{"compound": "WS2", "space_group": "P63/mmc", "system": "2H polytype, in tension along [2-1-10], other stresses relaxed", "method": "r2SCAN+rVV10", "remark": "the structure may change to another form before the highest stress", "ε_trans (⊥ load, ⊥ [0001]) at ε_axial = +17.2% [%]": -5.7, "ε_trans (⊥ load, ⊥ [0001]) at ε_axial = +17.5% [%]": -5.9, "ε_trans (⊥ load, ⊥ [0001]) at ε_axial = +17.8% [%]": -5.9, "ε_trans (⊥ load, ⊥ [0001]) at ε_axial = +18.1% [%]": -6.1, "ε_trans (⊥ load, ⊥ [0001]) at ε_axial = +18.8% [%]": -6.3, "ε_trans (⊥ load, ⊥ [0001]) at ε_axial = +19.4% [%]": -6.8}